1. H_i in amorphous InGaZnO₄, -1 charge state, hydroxyl O coordinated to Zn (2.09 Å), In (2.18 Å) and Zn (2.28 Å), H 2.49 Å from its second-nearest O: r2SCAN (remark: a learned potential made the glass; this method's wavenumbers just missed their lab check) harmonic O–H stretch wavenumber 3656 1/cm, O-H bond length 0.972 Å, net charge on H by Bader partitioning 0.59 e